We ran PET-OMat-S (machine-learned potential) on Ti3IrSi4 in Pm (ε_[001] = -1%, uniaxial) and found that its energy relative to the unstrained cell is 0.470 meV/atom and its uniaxial stress, positive in tension is -1.069 GPa.

We ran PET-OMat-S+D3(BJ) (machine-learned potential) on CdHgAsBr in R3m (-3.6% strain along [0001], no Poisson relaxation) and found that its energy relative to the unstrained cell is 6.094 meV/atom and its uniaxial stress, positive in tension is -1.763 GPa.

We ran PET-OMAD-S (machine-learned potential) on MgCdZn2O4 in Pm (+3.6% strain along [010], no Poisson relaxation) and found that its energy relative to the unstrained cell is 8.303 meV/atom and its uniaxial stress, positive in tension is 5.652 GPa.

We ran MEAM (force field) on Co in Fm-3m (+1% biaxial strain in the (110) plane, other dimensions held) and found that its energy relative to the unstrained cell is 3.052 meV/atom and its mean in-plane stress, positive in tension is 4.317 GPa.

When Cu6GaPb in Pmm2 (ε_[100] = -3%, uniaxial) is calculated with PET-OMat-S (machine-learned potential), the energy relative to the unstrained cell is 3.976 meV/atom and the uniaxial stress, positive in tension is -2.922 GPa.

When ferroelectric LiNbO3 in R3c (ε_[11-20] = +1%, uniaxial) is calculated with PET-MAD-S 1.6+D3(BJ) (machine-learned potential), the energy relative to the unstrained cell is 0.519 meV/atom and the uniaxial stress, positive in tension is 1.647 GPa.

When Ba2La2MnO6 in I4/mmm (ε_[110] = -0.5%, uniaxial) is calculated with MACE-MPA-0 (machine-learned potential), the energy relative to the unstrained cell is 0.147 meV/atom and the uniaxial stress, positive in tension is -0.526 GPa.

When tetragonal YC2 in I4/mmm (+2% (100) biaxial strain) is calculated with MACE-MPA-0 (machine-learned potential), the energy relative to the unstrained cell is 10.30 meV/atom and the mean in-plane stress, positive in tension is 5.639 GPa.

We ran GGA-PBEsol on TaWGe2Si2 in C2/m (+3% (010) biaxial strain) and found that its energy relative to the unstrained cell is 26.13 meV/atom and its mean in-plane stress, positive in tension is 9.371 GPa.

When a two-dimensional (2D) nanosheet of ordered Hf0.5Zr0.5S2 (biaxial strain ε_∥ = -1%) is calculated with PET-MAD-S 1.6 (machine-learned potential), the energy relative to the unstrained cell is 2.192 meV/atom and the mean in-plane stress, positive in tension is -0.913 N/m.

When Pt3Pd5Ge8 in Pm (+1% (100) biaxial strain) is calculated with MACE-MPA-0 (machine-learned potential), the energy relative to the unstrained cell is 1.532 meV/atom and the mean in-plane stress, positive in tension is 1.468 GPa.

When K2Te in Fm-3m ([001], [110] shear strain component = +1.8%) is calculated with PET-MAD-S 1.6 (machine-learned potential), the energy relative to the unstrained cell is 0.253 meV/atom and the shear stress is 0.109 GPa.

We ran PBE+D3(BJ) on BaMg2Bi2 in P-3m1 (-3% (0001) biaxial strain) and found that its energy relative to the unstrained cell is 14.85 meV/atom and its mean in-plane stress, positive in tension is -2.458 GPa.

We ran PET-OMAD-S (machine-learned potential) on GeC in Cm (ε_[010] = +1.2%, uniaxial) and found that its energy relative to the unstrained cell is 1.609 meV/atom and its uniaxial stress, positive in tension is 3.354 GPa.

We ran GFN1-xTB (tight binding) on ordered Ga1.5Al0.5O3 in Cm (+1.5% strain along [001], no Poisson relaxation) and found that its energy relative to the unstrained cell is 1.730 meV/atom and its uniaxial stress, positive in tension is 3.313 GPa.

When ordered Cd0.25Zn0.75Te in Cm (ε_biax = -2.25% in the (001) plane, all other strains zero) is calculated with PET-OMat-S (machine-learned potential), the energy relative to the unstrained cell is 9.588 meV/atom and the mean in-plane stress, positive in tension is -2.293 GPa.

When CdZn2S2Se in I-4m2 (+2% strain along [100], no Poisson relaxation) is calculated with CHGNet 0.3.0 (machine-learned potential), the energy relative to the unstrained cell is 2.122 meV/atom and the uniaxial stress, positive in tension is 1.496 GPa.

We ran PET-OMAD-S (machine-learned potential) on MoPt2-type VNi2 (-1% (100) biaxial strain) and found that its energy relative to the unstrained cell is 2.805 meV/atom and its mean in-plane stress, positive in tension is -4.014 GPa.

When willemite-II Si3N4 in I-43d (ε_biax = +3% in the (001) plane, all other strains zero) is calculated with vdW-DF-C09, the energy relative to the unstrained cell is 28.61 meV/atom and the mean in-plane stress, positive in tension is 14.88 GPa.

When RbKS3 in Cmc21 (ε_[001] = +3%, uniaxial) is calculated with PET-OMat-S (machine-learned potential), the energy relative to the unstrained cell is 0.994 meV/atom and the uniaxial stress, positive in tension is 0.332 GPa.

When CoCuAl5 in Cm (ε_biax = +1% in the (010) plane, all other strains zero) is calculated with PET-OMat-S (machine-learned potential), the energy relative to the unstrained cell is 1.841 meV/atom and the mean in-plane stress, positive in tension is 1.980 GPa.

When BePbAs2 in R3m (ε_[11-20] = -2.4%, uniaxial) is calculated with PET-OMAD-S (machine-learned potential), the energy relative to the unstrained cell is 3.430 meV/atom and the uniaxial stress, positive in tension is -1.978 GPa.

When zincblende CdTe in F-43m (ε_[111] = -4.5%, uniaxial) is calculated with PET-MAD-S 1.6 (machine-learned potential), the energy relative to the unstrained cell is 10.11 meV/atom and the uniaxial stress, positive in tension is -2.071 GPa.

When SiO2 in P1 (+1% (001) biaxial strain) is calculated with PET-MAD-S 1.6 (machine-learned potential), the energy relative to the unstrained cell is 1.076 meV/atom and the mean in-plane stress, positive in tension is 1.027 GPa.

We ran WC on Li2O in Fm-3m (+1.2% biaxial strain in the (110) plane) and found that its energy relative to the unstrained cell is 1.266 meV/atom and its mean in-plane stress, positive in tension is 2.166 GPa.

When TiCo6Ge6 in P6/mmm (ε_biax = -4.5% in the (0001) plane, all other strains zero) is calculated with GGA-PBEsol (remark: doubtful), the energy relative to the unstrained cell is 81.73 meV/atom.

We ran PET-OMAD-S (machine-learned potential) on t-HfO2 (ε_[001] = -2%, uniaxial) and found that its energy relative to the unstrained cell is 3.988 meV/atom and its uniaxial stress, positive in tension is -6.098 GPa.

We ran r2SCAN+D3(BJ) on zincblende AlP (-4.5% strain along [110], no Poisson relaxation) and found that its energy relative to the unstrained cell is 23.38 meV/atom and its uniaxial stress, positive in tension is -8.432 GPa.

We ran GGA-PBE on Tl2Ba2CuO6 in I4/mmm (-1.5% (100) biaxial strain) and found that its energy relative to the unstrained cell is 3.433 meV/atom and its mean in-plane stress, positive in tension is -2.039 GPa.

We ran GGA-PBEsol on ordered PbS0.75Se0.25 in R-3m (ε_biax = -3% in the (0001) plane, all other strains zero) and found that its energy relative to the unstrained cell is 20.22 meV/atom and its mean in-plane stress, positive in tension is -4.297 GPa.

When InGa2P3 in P3m1 (ε_[0001] = -3%, uniaxial) is calculated with GFN1-xTB (tight binding), the energy relative to the unstrained cell is 7.723 meV/atom and the uniaxial stress, positive in tension is -3.553 GPa.

When wurtzite InSb (ε_[11-20] = +2.4%, uniaxial) is calculated with GGA-PBE, the energy relative to the unstrained cell is 3.090 meV/atom and the uniaxial stress, positive in tension is 1.172 GPa.